First-principles data

C<sub>10</sub>H<sub>10</sub>F<sub>4</sub>N<sub>2</sub>Zn (P2<sub>1</sub>/c) was studied in rVV10, where its atomic volume equals 9.6 Å³ per atom.